1. SnFeSc$_{2}$C (P4/mmm): r2SCAN states at the Fermi level 0.33 per eV per atom
2. In$_{2}$Au$_{2}$Mg$_{2}$Ca (R$\bar{3}$m): r2SCAN mean Bader charge (Ca) 1.40 e, mean Bader charge (Mg) 1.53 e, mean Bader charge (Au) -2.09 e, mean Bader charge (In) -0.14 e